We ran RPBE//rev-vdW-DF2 on the elementary step cyclo[C(CH2CH3)CH2CH2CHCHCH]* → cyclo[C(CH2CH3)CH2CHCHCHCH]* + H* on the Ru(10-15) surface (remark: not checked against measurements) and found that its reaction energy for separately adsorbed reactants and products is -0.21 eV.
When the etch step (*Ge)SiF3 → *GeF + SiF2(g) (SiF2 leaving; once the site has reacted with 2 F2; Ge in place of two of the site's Si neighbours) on Si(100)-(2×1) slab fully F-capped at the dimers, one F per dimer atom (1.18 nm² supercell) is calculated with HSE06-D3(BJ)//r2SCAN+rVV10 with a CCSD(T) cluster correction (remark: r2SCAN+rVV10 missed its lab check on desorption; other bonds change too), the energy of reaction with the products at infinite separation is 3.34 eV.
We ran RPBE//rev-vdW-DF2 on the reaction Ta((CH3)3CNH)(NH2)* → Ta((CH3)3CNH)(NH)* + H* on N-terminated ε-TaN(10-11) (remark: this method puts whole depositions too far uphill) and found that its reaction energy for separately adsorbed reactants and products is -0.88 eV.
When the reaction Ru(chd)(CO)3 → Ru(chd)(CO)2* + CO (Ru(chd)(CO)3 = tricarbonyl(1,3-cyclohexadiene)ruthenium) on β-Si3N4(0001) surface terminated with 6.0 OH nm⁻² and 6.0 NH nm⁻² (surface cell area 1.50 nm²) is calculated with r2SCAN+rVV10 (remark: not checked against measurements; the slab has a lower form), the adsorbed-product state energy with respect to the isolated reactants is 0.71 eV, the ΔE_rxn (separated reactants → separated products) is 0.88 eV and the product desorption energy is 0.16 eV.
When conversion of surface-bound cyclo[CCCH2CHCHCCHCH] to cyclo[CCCHCHCCHCHCH] by O adatoms, with OH* as co-product, on Rh(111) is calculated with RPBE//rev-vdW-DF2 (remark: not checked against measurements), the reaction energy for separately adsorbed reactants and products is 0.02 eV.
When CCCC* → 2 C2* on the Ru/Si-terminated (110) surface of CsCl-type RuSi is calculated with RPBE//rev-vdW-DF2 (remark: not checked against measurements; the surface itself rearranges), the reaction energy for separately adsorbed reactants and products is 0.16 eV.
We ran optB88-vdW//rev-vdW-DF2 on the H2O* + F* → HF* + OH* step on the (110) surface of W (remark: not checked against measurements) and found that its reaction energy for separately adsorbed reactants and products is 0.34 eV.
We ran optB88-vdW//r2SCAN+rVV10 on the reaction SiH2Cl2 → SiH2Cl* + Cl* on adsorbate-free Si0.5Ge0.5(100) with p(2×2) dimer buckling (surface cell area 1.22 nm²) (remark: not checked against measurements; one random arrangement of the alloy) and found that its adsorbed-product state energy with respect to the isolated reactants is -1.73 eV.
When the reaction Al(CH3)3Cl* → Al(CH3)3* + Cl* on Al-terminated θ-CuAl2(001) is calculated with RPBE//rev-vdW-DF2 (remark: this method puts whole depositions too far uphill), the reaction energy for separately adsorbed reactants and products is -0.06 eV.
We ran r2SCAN+rVV10//rev-vdW-DF2 on the reaction MoOCl4* + SiH3* → MoOCl3* + SiH3Cl* on Mo(110) (remark: this method puts whole depositions too far uphill) and found that its reaction energy for separately adsorbed reactants and products is -0.08 eV.
We ran HSE06-D3(BJ)//r2SCAN+rVV10 on the reaction [C2H3O2]* + MoF6 → F* + [C2H3O2]MoF5 at a full inhibitor layer of acetic acid (bound by AcOH + OH* → C2H3O2* + H2O; 3.4 per nm²) on amorphous SiO2 with 4.1 OH per 100 Å² of surface (surface cell area 1.45 nm²) (remark: not checked against measurements; one patch of a glass that a learned potential made; the separated products may be too high; the slab has a lower form) and found that its ΔE_rxn (separated reactants → separated products) is -0.09 eV.
When the reaction O-H* + HfCp2Cl2 → O-Hf(C5H5)2Cl* + HCl (HfCp2Cl2 = dichlorobis(cyclopentadienyl)hafnium) on amorphous Ta2O5 with 4.7 OH per nm² (1.27 nm² cell) is calculated with optB88-vdW//r2SCAN+rVV10 (remark: not checked against measurements; one patch of a glass that a learned potential made; the slab has a lower form), the adsorbed-product state energy with respect to the isolated reactants is -1.11 eV, the ΔE_rxn (separated reactants → separated products) is -0.65 eV, the reaction energy from the separated reactants to the separated products, with the surface annealed is -0.79 eV and the product desorption energy is 0.46 eV.
When the reaction Hf(NH)I* → Hf(HI)N* on Hf/N-terminated HfN(100) is calculated with r2SCAN+rVV10//rev-vdW-DF2 (remark: this method puts whole depositions too far uphill; the program warned about an electronic state), the reaction energy for separately adsorbed reactants and products is 3.32 eV.
When the reaction Se-Se + HF → Se-F + H-Se of one molecule with one Se-Se bond in non-crystalline GeSe2 (min. found across such bonds) is calculated with r2SCAN+rVV10 (remark: this method missed its lab check on reaction energies; a learned potential made the glass), the ΔE_rxn (vs. free molecule + empty glass, negative = favourable) is 0.74 eV.
We ran PBE0-D3(BJ) on r2SCAN+rVV10 geometries on the reaction Si-C + HF → Si-F + H-C of one molecule with one Si-C bond in hydrogenated amorphous silicon carbon nitride (SiCN:H) with 39 at.% H (model composition Si36N22C28H54) (mean value for 3 representative bonds) (remark: the same calculation in r2SCAN+rVV10 missed its lab check on reaction energies; the glass is a bond-switching model) and found that its ΔE_rxn (vs. free molecule + empty glass, negative = favourable) is -0.20 eV.
When the reaction MoH2Cp2* + H* → MoHCp2* + H2* on Si-terminated Mo3Si(110) is calculated with r2SCAN+rVV10//rev-vdW-DF2 (remark: this method puts whole depositions too far uphill), the reaction energy for separately adsorbed reactants and products is -0.38 eV.
When the reaction Al(C2H5)2(Cp)* → Al(C2H5)2* + (Cp)* on Al/Sc-terminated Al3Sc(111) is calculated with RPBE//rev-vdW-DF2 (remark: this method puts whole depositions too far uphill), the reaction energy for separately adsorbed reactants and products is -1.45 eV.
When the reaction [C2H5O]* + HfCp(NMe2)3 → NMe2* + [C2H5O]Hf(C5H5)(NMe2)2 (HfCp(NMe2)3 = (cyclopentadienyl)tris(dimethylamido)hafnium) at a full inhibitor layer of ethanol (bound by EtOH + OH* → C2H5O* + H2O; 5.9 per nm²), less one molecule per cell, on amorphous HfO2 with 6.7 OH per 100 Å² of surface (surface cell area 1.19 nm²) is calculated with ωB97M-V//r2SCAN+rVV10 (remark: not checked against measurements; one patch of a glass that a learned potential made; other bonds change too; the separated products may be too high), the ΔE_rxn (separated reactants → separated products) is 0.24 eV.
When the reaction BN(C(CH3)(NCH3))(CH3)* → Me-amd* + B* on Cu(111) (Me-amd: N,N'-dimethylacetamidinate) is calculated with r2SCAN+rVV10//rev-vdW-DF2 (remark: not checked against measurements), the reaction energy for separately adsorbed reactants and products is 1.71 eV.
We ran optB88-vdW//r2SCAN+rVV10 on the reaction O-H* + Ru(dmbd)(CO)3 → O-Ru(CO)3(dmbd·H)* (Ru(dmbd)(CO)3 = tricarbonyl(2,3-dimethylbutadiene)ruthenium) on amorphous WO3 with 4.1 OH per nm² (a model of tungsten's native oxide) (1.46 nm² cell) (remark: not checked against measurements; one patch of a glass that a learned potential made) and found that its adsorbed-product state energy with respect to the isolated reactants is -1.02 eV.
We ran RPBE//rev-vdW-DF2 on CH3CH(CH)NCHCH(ads) → CH3C(CH)NCHCH(ads) + H(ads) on NiSi(010) (Ni/Si termination, b < a < c) (remark: not checked against measurements) and found that its reaction energy for separately adsorbed reactants and products is -0.30 eV.
We ran optB88-vdW//rev-vdW-DF2 on CH3CH2CH2CH3* → CH3CH2CH2CH2* + H* on Ir(111) (remark: not checked against measurements) and found that its reaction energy for separately adsorbed reactants and products is -0.06 eV.
When the reaction Zn(Me-amd)* → Zn* + Me-amd* on Ni(111) (Me-amd: N,N'-dimethylacetamidinate) is calculated with optB88-vdW//rev-vdW-DF2 (remark: this method puts whole depositions too far uphill), the reaction energy for separately adsorbed reactants and products is -0.36 eV.
We ran r2SCAN+rVV10//rev-vdW-DF2 on the elementary step SiClN(C(CH3)(NCH3))(CH3)* → SiCl* + Me-amd* on the silicon-terminated (111) surface of CoSi2 (Me-amd: N,N'-dimethylacetamidinate) (remark: not checked against measurements) and found that its reaction energy for separately adsorbed reactants and products is -0.04 eV.
We ran RPBE//rev-vdW-DF2 on the elementary step SiF2* → SiF* + F* over the silicon-terminated (021) facet of C49-phase TiSi2 (axis convention a < c < b) (remark: not checked against measurements) and found that its reaction energy for separately adsorbed reactants and products is 0.01 eV.
We ran RPBE//rev-vdW-DF2 on the reaction SiH3N(CH3)2* → N(CH3)2* + SiH3* on Co/Si-terminated CoSi(100) (remark: not checked against measurements) and found that its reaction energy for separately adsorbed reactants and products is -0.05 eV.
We ran RPBE//rev-vdW-DF2 on the reaction H2* → 2 H* on Si-terminated ZrSi2(021) (axes c < a < b) (remark: not checked against measurements) and found that its reaction energy for separately adsorbed reactants and products is -0.93 eV.
When the dissociation of adsorbed AlH(CH3)2Cl into adsorbed AlH(CH3)2 and Cl on the Al/Ni-terminated NiAl(110) surface is calculated with RPBE//rev-vdW-DF2 (remark: this method puts whole depositions too far uphill), the reaction energy for separately adsorbed reactants and products is -0.13 eV.
We ran rev-vdW-DF2 on the dissociation step MoO(NH)(OH)(ad) → MoO(OH)(ad) + NH(ad) on β-Mo2N(001) with mixed Mo/N termination (remark: this method puts whole depositions too far uphill) and found that its reaction energy for separately adsorbed reactants and products is -0.50 eV.
We ran rev-vdW-DF2 on the reaction CH3C* → CH3* + C* on Si-terminated HfSi(210) (axes b < c < a) (remark: not checked against measurements; the surface itself rearranges) and found that its reaction energy for separately adsorbed reactants and products is 1.14 eV.
When the splitting of adsorbed SiCl2I2 into adsorbed SiClI2 and one chlorine adatom on the silicon-terminated (10-11) plane of hexagonal MoSi2 is calculated with RPBE//rev-vdW-DF2 (remark: not checked against measurements; the surface itself rearranges), the reaction energy for separately adsorbed reactants and products is -0.50 eV.
When the reaction Si2Cl6* → 2 SiCl3* on Ni-terminated δ-Ni2Si(100) (axes b < a < c) is calculated with optB88-vdW//rev-vdW-DF2 (remark: not checked against measurements), the reaction energy for separately adsorbed reactants and products is -1.97 eV.